First-principles data

formula  system  method  remark  result
PhSH adsorbed on dried amorphous SiO2, with strained, exposed Si and 1.4 free OH per nm²  coverage 0.69 per nm², intact  r2SCAN+rVV10  one small patch, and a learned potential made the glass; the surface is metastable, as it has a lower form  deformation energy of the substrate 0.77 eV; ΔE_def of the adsorbate 0.06 eV; interaction energy of adsorbate and substrate frozen in their adsorbed geometries -1.94 eV; adsorption energy contribution from nonlocal vdW correlation -0.45 eV
clean Ru(0001)  C atom (bonded to H, 2 C and Ru; one of 4 alike) of intact adsorbed tricarbonyl(1,3-cyclohexadiene)ruthenium, surface coverage 0.99 nm⁻²  r2SCAN on r2SCAN+rVV10 geometries  at best metastable, as a reacted form is lower; a charge-transfer final state, so the main line may lie higher  QTAIM charge of C in the presence of the core hole, including the hole's charge -1.16 e; adsorbate Bader electron gain in the core-hole state (overstates charge transfer) 0.82